Formula & Theory & Remark & Transition-state energy for permeation relative to the free atom [eV] & Saddle-point energy for passage through the sheet, referenced to ½ Br$_2$ [eV] & Transition-state energy for passing through, relative to an adatom on the pristine sheet [eV] \\
\hline
one Br atom on free-standing monolayer 1H-WS$_2$ with two S vacancies, one in each face and as close as they can be & rev-vdW-DF2 on r²SCAN+rVV10 geometries & r2SCAN+rVV10 missed the one such barrier measured; bonds of the sheet break open; new bonds form within the sheet; an electronic state is unsure; partly strain, at r2SCAN+rVV10's lattice constant & 2.11 & 3.34 & 2.91 \\